First-principles data

detailed balance with unit sticking on r²SCAN+rVV10//rev-vdW-DF2 predicts that N$_{2}$O on Rh(111) (remark: the same calculation in rev-vdW-DF2 missed its lab check on binding energies; the slab's lower magnetic state isn't used) has a log10 of the desorption rate constant in s⁻¹ at 200 °C of 8.1, a log10 of the desorption rate constant in s⁻¹ at 300 °C of 9.5 and a log10 of the desorption rate constant in s⁻¹ at 400 °C of 10.5.
detailed balance with unit sticking on rev-vdW-DF2 predicts that SiCl$_{3}$F on δ-Ni$_{2}$Si(100), Ni-terminated, in the b < a < c axis setting (remark: this method missed its lab check on binding energies) has a log10 of the desorption rate constant in s⁻¹ at 200 °C of 8.0, a log10 of the desorption rate constant in s⁻¹ at 300 °C of 9.4 and a log10 of the desorption rate constant in s⁻¹ at 400 °C of 10.4.
detailed balance with unit sticking on RPBE//rev-vdW-DF2 gives Al(CH3)2F adsorbed on Mo(110) (remark: the same calculation in rev-vdW-DF2 missed its lab check on binding energies; a pose with a barely broken bond is lower; some starts fell apart, so it may be short-lived) a log10 of the desorption rate constant in s⁻¹ at 200 °C of 9.7, a log10 of the desorption rate constant in s⁻¹ at 300 °C of 11.1 and a log10 of the desorption rate constant in s⁻¹ at 400 °C of 12.0.
detailed balance with unit sticking on optB88-vdW//rev-vdW-DF2 predicts that Al(N(CH3)2)3 adsorbed on Al-terminated γ-TiAl(110) (remark: the same calculation in rev-vdW-DF2 missed its lab check on binding energies) has a log10 of the desorption rate constant in s⁻¹ at 200 °C of -8.8, a log10 of the desorption rate constant in s⁻¹ at 300 °C of -3.9 and a log10 of the desorption rate constant in s⁻¹ at 400 °C of -0.4.
detailed balance with unit sticking on rev-vdW-DF2 gives Al(CH3CH(CH2)CH3)2(iPr-amd) adsorbed on Al-terminated θ-CuAl2(001) (iPr-amd: N,N'-diisopropylacetamidinate) (remark: this method missed its lab check on binding energies) a log10 of the desorption rate constant in s⁻¹ at 200 °C of 7.5, a log10 of the desorption rate constant in s⁻¹ at 300 °C of 9.5 and a log10 of the desorption rate constant in s⁻¹ at 400 °C of 10.8.
detailed balance with unit sticking on rev-vdW-DF2 gives SiH$_{3}$Cl on Si-terminated NiSi$_{2}$(111) (remark: this method missed its lab check on binding energies) a log10 of the desorption rate constant in s⁻¹ at 200 °C of 12.4, a log10 of the desorption rate constant in s⁻¹ at 300 °C of 12.7 and a log10 of the desorption rate constant in s⁻¹ at 400 °C of 12.9.
detailed balance with unit sticking on RPBE//rev-vdW-DF2 gives chd adsorbed on Si-terminated tetragonal MoSi2(112) (chd: 1,3-cyclohexadiene) (remark: the same calculation in rev-vdW-DF2 missed its lab check on binding energies) a log10 of the desorption rate constant in s⁻¹ at 200 °C of 10.0, a log10 of the desorption rate constant in s⁻¹ at 300 °C of 11.4 and a log10 of the desorption rate constant in s⁻¹ at 400 °C of 12.4.
detailed balance with unit sticking on optB88-vdW//rev-vdW-DF2 predicts that POF$_{3}$ on Ru(0001) (remark: the same calculation in rev-vdW-DF2 missed its lab check on binding energies; some starts fell apart, so it may be short-lived) has a log10 of the desorption rate constant in s⁻¹ at 200 °C of 6.6, a log10 of the desorption rate constant in s⁻¹ at 300 °C of 8.3 and a log10 of the desorption rate constant in s⁻¹ at 400 °C of 9.4.
detailed balance with unit sticking on optB88-vdW//rev-vdW-DF2 predicts that SiH$_{3}$F/t-WSi$_{2}$(112) (Si-terminated) (remark: the same calculation in rev-vdW-DF2 missed its lab check on binding energies) has a log10 of the desorption rate constant in s⁻¹ at 200 °C of 11.8, a log10 of the desorption rate constant in s⁻¹ at 300 °C of 12.2 and a log10 of the desorption rate constant in s⁻¹ at 400 °C of 12.5.
detailed balance with unit sticking on optB88-vdW//rev-vdW-DF2 gives C2H6 adsorbed on Si-terminated ZrSi2(021) (axes c < a < b) (remark: the same calculation in rev-vdW-DF2 missed its lab check on binding energies) a log10 of the desorption rate constant in s⁻¹ at 200 °C of 11.4, a log10 of the desorption rate constant in s⁻¹ at 300 °C of 11.7 and a log10 of the desorption rate constant in s⁻¹ at 400 °C of 11.9.
detailed balance with unit sticking on r²SCAN+rVV10//rev-vdW-DF2 gives AlH$_{2}$I on Al-terminated Al$_{3}$Ta(110) (remark: the same calculation in rev-vdW-DF2 missed its lab check on binding energies) a log10 of the desorption rate constant in s⁻¹ at 200 °C of -8.6, a log10 of the desorption rate constant in s⁻¹ at 300 °C of -4.1 and a log10 of the desorption rate constant in s⁻¹ at 400 °C of -0.9.
detailed balance with unit sticking on optB88-vdW//rev-vdW-DF2 gives MoOBr on Mo/N-terminated β-Mo$_{2}$N(001) (remark: the same calculation in rev-vdW-DF2 missed its lab check on binding energies) a log10 of the desorption rate constant in s⁻¹ at 200 °C of -43.1, a log10 of the desorption rate constant in s⁻¹ at 300 °C of -32.3 and a log10 of the desorption rate constant in s⁻¹ at 400 °C of -24.8.
detailed balance with unit sticking on r²SCAN+rVV10//rev-vdW-DF2 gives Al(CH$_{2}$CHCH$_{2}$)(C$_{2}$H$_{5}$)$_{2}$ on Al/Co-terminated CoAl(110) (remark: the same calculation in rev-vdW-DF2 missed its lab check on binding energies; a bond is so stretched that an adsorbate may be little more than its pieces; the slab's lower magnetic state isn't used) a log10 of the desorption rate constant in s⁻¹ at 200 °C of -14.1, a log10 of the desorption rate constant in s⁻¹ at 300 °C of -8.5 and a log10 of the desorption rate constant in s⁻¹ at 400 °C of -4.5.
detailed balance with unit sticking on r²SCAN+rVV10//rev-vdW-DF2 gives MoOBr2 adsorbed on Si-terminated Mo3Si(110) (remark: the same calculation in rev-vdW-DF2 missed its lab check on binding energies) a log10 of the desorption rate constant in s⁻¹ at 200 °C of -24.1, a log10 of the desorption rate constant in s⁻¹ at 300 °C of -16.6 and a log10 of the desorption rate constant in s⁻¹ at 400 °C of -11.4.
detailed balance with unit sticking on optB88-vdW//rev-vdW-DF2 gives H2O adsorbed on Co/Si-terminated CoSi(100) (remark: the same calculation in rev-vdW-DF2 missed its lab check on binding energies) a log10 of the desorption rate constant in s⁻¹ at 200 °C of 9.1, a log10 of the desorption rate constant in s⁻¹ at 300 °C of 10.1 and a log10 of the desorption rate constant in s⁻¹ at 400 °C of 10.8.
detailed balance with unit sticking on optB88-vdW//rev-vdW-DF2 predicts that Si$_{3}$H$_{8}$ adsorbed on the Si-terminated TiSi(210) surface (b < c < a) (remark: the same calculation in rev-vdW-DF2 missed its lab check on binding energies; an adsorbate has partly split) has a log10 of the desorption rate constant in s⁻¹ at 200 °C of -3.5, a log10 of the desorption rate constant in s⁻¹ at 300 °C of 0.5 and a log10 of the desorption rate constant in s⁻¹ at 400 °C of 3.3.